Computed values

With PBE+D3(BJ), we obtain for a sheet of HfSeTe (two layers, parallel, Te over Te) (remark: doubtful) a workfunction of 4.85 eV.
With hybrid DFT (HSE06), we obtain for a 2D sheet of Cr2S2Se (remark: doubtful: this k-mesh is coarse for a metal) a workfunction of 5.76 eV.
With DFT (LDA), we obtain for a 2D sheet of Ti2Te2P (two layers, parallel, Te over Te) a workfunction of 5.19 eV.
Calculations on a 2D sheet of FeBr2 (two layers, turned 180°, Br over Br) with DFT (LDA) yield a workfunction of 5.26 eV.
With DFT (LDA), we obtain for a sheet of ScGaS3 (two layers, parallel, S over Ga) (remark: doubtful: the k-mesh, or the interpolation on it, may be too coarse) a workfunction of 3.94 eV.
With rev-vdW-DF2, we obtain for a 2D sheet of GeSb2S4 (two layers, parallel, S over a deeper S) (remark: doubtful) a workfunction of 6.19 eV.
Calculations on a 2D sheet of VS2 (two layers, parallel, S over a hollow) with DFT (LDA) (remark: doubtful) yield a workfunction of 6.29 eV.
Calculations on a 2D sheet of TiTe2 with PBE+D3(BJ) yield a workfunction of 4.77 eV.
Calculations on a 2D sheet of ZrTe2 with PBE+D3(BJ) yield a workfunction of 4.84 eV.
With revPBE, we obtain for a sheet of VSSe (two layers, parallel, Se over V) (remark: doubtful) a workfunction of 5.35 eV.
With hybrid DFT (HSE06), we obtain for a 2D sheet of C (two layers, parallel, C over a hollow) (remark: doubtful) a workfunction of 4.33 eV.
With DFT (LDA), we obtain for a 2D sheet of ZrCl (two layers, parallel, Cl over Cl) a workfunction of 4.07 eV.
With DFT (LDA), we obtain for a 2D sheet of GeSb2Se4 (two layers, turned 180°, Se over Se) (remark: doubtful) a workfunction of 5.83 eV.
Calculations on a 2D sheet of NbSeTe (two layers, turned 180°, Se over a hollow) with DFT (LDA) (remark: doubtful) yield a workfunction of 5.25 eV.
Calculations on a 2D sheet of TaS2 with DFT (r2SCAN) yield a workfunction of 6.04 eV.
Calculations on a 2D sheet of VTeSe (two layers, parallel, Se over a hollow) with PBE+D3(BJ) (remark: doubtful) yield a workfunction of 4.76 eV.
With DFT (LDA), we obtain for a 2D sheet of TiSeTe (two layers, turned 180°, Se over Te) (remark: doubtful) a workfunction of 5.02 eV.
Calculations on a 2D sheet of TiSSe (two layers, turned 180°, Se over Se) with DFT (LDA) (remark: doubtful) yield a workfunction of 5.70 eV.
Calculations on a sheet of PtNiSe2 (two layers, turned 180°, Se over Se) with optB88-vdW (remark: doubtful) yield a workfunction of 5.20 eV.
Calculations on a 2D sheet of Ge2P2Te (two layers, parallel, P over Ge) with r2SCAN+D3(BJ) yield a workfunction of 5.11 eV.
With DFT (LDA), we obtain for a sheet of NbNBr (two layers, turned 180°, Br over N) (remark: doubtful) a workfunction of 5.09 eV.
Calculations on a 2D sheet of NbSe2 (two layers, turned 180°, Se over Se) with DFT-PBE yield a workfunction of 5.53 eV.
With optB88-vdW, we obtain for a 2D sheet of MoSTe (two layers, turned 180°, S over Mo) (remark: doubtful) a workfunction of 3.63 eV.
With DFT (LDA), we obtain for a 2D sheet of ZrSeTe (two layers, turned 180°, Se over Se) (remark: doubtful) a workfunction of 5.11 eV.
Calculations on a 2D sheet of CoTe2 with DFT (LDA) yield a workfunction of 5.09 eV.
With r2SCAN+rVV10, we obtain for a 2D sheet of CoO2 (two layers, parallel, O over Co) a workfunction of 8.11 eV.
With optB88-vdW, we obtain for a 2D sheet of TiSe2 (remark: doubtful) a workfunction of 5.62 eV.
With rev-vdW-DF2, we obtain for a 2D sheet of SrPbPI (two layers, turned 180°, Pb over Sr) (remark: doubtful) a workfunction of 6.16 eV.
With PBE+D3(BJ), we obtain for a 2D sheet of Al2GeI2 (two layers, turned 180°, I over Al) a workfunction of 4.49 eV.
Calculations on a 2D sheet of SnSeTe (two layers, parallel, Te over Se) with DFT-PBE (remark: doubtful) yield a workfunction of 5.51 eV.
Calculations on a sheet of CuAl2S4 (two layers, parallel, S over a deeper S) with PBE+D3 (remark: doubtful) yield a workfunction of 6.59 eV.
With rev-vdW-DF2, we obtain for a 2D sheet of GeSb2STe3 (two layers, turned 180°, Te over Sb) (remark: doubtful: the k-mesh, or the interpolation on it, may be too coarse) a workfunction of 4.43 eV.